Simulation summary

ordered CdS0.5Te0.5 in Cm / DFT-PBEsol / mean bond length between the Cd site and its 6 nearest neighbours: 2.903 angstrom